Computed values

XA-type Mn₂FeAl
functional: DFT (PBEsol)
remark: doubtful; without LO-TO splitting
highest optical phonon frequency at Γ: 383 cm⁻¹

Ti5NbAl2C4 in P3m1
functional: r2SCAN+SOC
electronic DOS in a window of about ±0.4 eV centered on the Fermi energy: 0.317 states/eV per atom

Ga2Al2PAs3 in Fmm2, -1.5% biaxial strain in the (001) plane
functional: r2SCAN meta-GGA
remark: without LO-TO splitting
highest optical phonon frequency at Γ: 423 cm⁻¹

hexagonal Sc₄InC₂S in P6̄m2, hexagonal
functional: DFT (PBEsol)
intrinsic resistivity at 300 K: 40.9 μΩ-cm

CaZnAl4 in F-43m
functional: WC
electronic DOS in a window of about ±0.2 eV centered on the Fermi energy: 0.472 states/eV per atom

orthorhombic RhPtZnIn in Pmmm, orthorhombic
functional: BLYP
ΔH_f: -0.39 eV atom⁻¹

tetragonal Ta₄MnCo in I422, tetragonal
functional: optB88-vdW
average volume per atom: 15.7 Å3/atom

trigonal Pd₂CuAl₃ in P3̄m1, trigonal
functional: DFT (PBEsol)
lowest optical-branch frequency at the BZ center (negative for an imaginary mode): 90.35 cm⁻¹

tetragonal LaIrIn₃ in I4mm, tetragonal
functional: HSE06 hybrid DFT
average volume per atom: 24.4 Å3/atom

orthorhombic CaZnSi in Imma, orthorhombic
functional: HSE06 hybrid DFT
average volume per atom: 19.0 Å3/atom

CaZn3Al in I4mm, at 2 GPa
functional: r2SCAN meta-GGA
lattice parameter along the a axis: 4.191 Å
unit-cell parameter c: 10.53 Å
density ρ: 4.727 g/cc
mean nearest-neighbour distance: 2.631 Å
average distance from the Zn site to the atoms in its nearest-neighbour shell: 2.511 Å

orthorhombic ZrRhPdAg in Pmmm, orthorhombic
functional: DFT (PBEsol)
lowest optical-branch frequency at the BZ center (negative for an imaginary mode): 130.1 cm⁻¹